Calculated properties

Calculations on WNbO4 [I41md] with HSE06 (remark: doubtful: it includes the strain energy of another functional's geometry) yield an enthalpy of formation of -2.2 eV atom⁻¹.

Calculations on CoCu4Ag4 [I4/mmm] with PET-OMat-S (machine-learned potential) (remark: not the ground state) yield an enthalpy of formation of 0.2 eV atom⁻¹.

Calculations on LiAg$_{2}$TlSe$_{2}$ [P$\bar{3}$m1] with PET-OMat-S (machine-learned potential) yield an enthalpy of formation of -0.4 eV atom⁻¹.

Calculations on Na$_{2}$LaYTe$_{4}$ [P2/m] with BLYP (remark: doubtful: it includes the strain energy of another functional's geometry) yield an enthalpy of formation of -1.5 eV atom⁻¹.

With SG4, we obtain for La$_{3}$Al$_{2}$In$_{4}$ [C2/m] (remark: doubtful: it includes the strain energy of another functional's geometry) an enthalpy of formation of -0.5 eV atom⁻¹.

Calculations on V$_{3}$Si$_{4}$Ge$_{2}$ [C2] with SCAN+rVV10 (remark: doubtful: it includes the strain energy of another functional's geometry) yield an enthalpy of formation of -0.4 eV atom⁻¹.

With SevenNet-0 (machine-learned potential), we obtain for Au$_{8}$Sn$_{3}$ [C2/m] (remark: doubtful: it relaxed to a cell whose proportions differ from the given one's by over 8%) an enthalpy of formation of -0.1 eV atom⁻¹.

With HSE06, we obtain for Eu2Zn7Al [P-4m2] an enthalpy of formation of -0.2 eV atom⁻¹.

Calculations on La$_{2}$Sc$_{4}$Sb$_{2}$S [Cm] with BEEF-vdW (remark: doubtful: it includes the strain energy of another functional's geometry) yield an enthalpy of formation of -0.8 eV atom⁻¹.

Calculations on orthorhombic zinc silicon nitride with PBEsol yield an enthalpy of formation of -0.9 eV atom⁻¹.

Calculations on MoPt4Ni4 [I4/mmm] with PET-OMat-S (machine-learned potential) yield an enthalpy of formation of -0.1 eV atom⁻¹.

Calculations on Zr$_{2}$TiSnS$_{8}$ [P$\bar{3}$m1] with MS0 (remark: doubtful: it includes the strain energy of another functional's geometry) yield an enthalpy of formation of -1.3 eV atom⁻¹.